DFT results

Crystal & Case & Functional & Result \\
\hline
gas-phase reaction Hf(CH3O)(MeCp)2(CH3) + cyclo[NHSiH2NHSiH2] → Hf(NHSiH2NHSiH2(cyclo[C(CH3)CHCHCHCH]))(CH3O)(MeCp)(CH3) & second reactant: a molecular model of a silazane ring of two Si; surface modeled: silicon nitride & ωB97X-D3(BJ) & d(Hf-C) for the reacting bond of reactant 1 2.50 angstrom; MBO(Hf–C) for the reacting bond in the first reactant 1.63; Hirshfeld stockholder charge of the first reactant's hafnium atom 0.56 e \\
transition state of the gas-phase reaction Hf(MeCp)2(CH3)2 + Si(OH)(NH2)3 → Hf(OSi(NH2)3)(MeCp)2(CH3) + CH4 & singlet path; second reactant: a molecular model of a silanol on nitride; surface modeled: silicon nitride & ωB97X-D3(BJ) & d(Hf–C) of the breaking bond 2.55 angstrom; MBO of the breaking Hf–C bond 0.69; d(H–O) of the breaking bond 1.08 angstrom; MBO of the breaking H–O bond 0.53; incipient Hf–O bond distance 2.26 angstrom; Mayer bond order of the incipient Hf···O bond 0.42 \\
transition state of the gas-phase reaction HfCp2Cl2 + cyclo[OSiH2OSiH2] → Hf(OSiH2OSiH2(cyclo[CHCHCHCHCH]))CpCl2 & singlet path; second reactant: a molecular model of a siloxane ring of two Si; surface modeled: silica & ωB97X-D3(BJ) & d(Hf–C) of the breaking bond 2.49 angstrom; MBO of the breaking Hf–C bond 0.78; d(Si–O) of the breaking bond 1.89 angstrom; MBO of the breaking Si–O bond 0.58; incipient Hf–O bond distance 2.11 angstrom; Mayer bond order of the incipient Hf···O bond 0.59 \\
reactant complex of the gas-phase reaction HfCpCl3 + Si(OH)(OSiH3)3 → Hf(OH)Cl3 + Si(OSiH3)3(cyclo[CHCHCHCHCH]) & singlet; second reactant: a molecular model of a lone silanol; surface modeled: silica & ωB97X-D3(BJ) & d(Hf–C) for the bond broken by the reaction 2.46 angstrom; Hf-C MBO (bond broken on reaction) 1.93; d(Si–O) for the bond broken by the reaction 1.68 angstrom; Si-O MBO (bond broken on reaction) 1.00; r(Hf–O) for the bond made in the reaction 2.30 angstrom; Mayer bond order of the Hf–O bond formed in the reaction 0.37 \\
product complex of the gas-phase reaction Hf(CH3O)(MeCp)2(CH3) + Si(NH2)4 → Hf(CH3O)(MeCp)(CH3)(NH2) + Si(NH2)3(cyclo[C(CH3)CHCHCHCH]) & singlet; second reactant: a molecular model of an amino group; surface modeled: silicon nitride & ωB97X-D3(BJ) & d(Hf–C) for the bond broken by the reaction 4.33 angstrom; Hf-C MBO (bond broken on reaction) 0.00; d(Si–N) for the bond broken by the reaction 1.96 angstrom; Si-N MBO (bond broken on reaction) 0.79; r(Hf–N) for the bond made in the reaction 2.31 angstrom; Mayer bond order of the Hf–N bond formed in the reaction 0.55 \\